Task: estimate the DFT (PBE) result for a 2D sheet of W₂Mo₂Te₇Se (remark: doubtful: it includes the strain energy of another functional's geometry).
Answer: energy of mixing from WMoTe4 and WMoSe4 as such sheets -5.986 meV/atom

Q: What does HSE06@PBE give for the (001) facet of rock-salt AlN (film thickness 10.1 Å)?
A: The electron affinity is 1.16 eV.
Measurements on AlN (phase not stated) find an electron affinity of 1.9 eV (clean surface, approximate).

Q: What does PBE+D3(BJ) give for selenium-site phosphorus in TaSe₂ (P6₃/mmc, no. 194) (1 out of 16)?
A: The substitution energy is 1.36 eV.

Q: What does PBE0@PBE give for the (010) facet of GeSi₅ (Imm2, no. 44) (slab thickness 11.6 Å, H-passivated)?
A: The ionization energy is 5.25 eV.